crystal, space group, method, result
Zr-V-W compound ZrV5W2, "I4/mmm, tetragonal", r2SCAN, ρ(300 K) 30 μΩ-cm
Ba2SrO3, Immm, DSH, calculated smallest direct gap 4.811 eV
Ag-Pt-Zn compound AgPt2Zn, "I-4m2, tetragonal", r2SCAN, volume per atom 15 Å3/atom
Ba2BiBr, C2/m, HSE06, calculated band gap 1.4 eV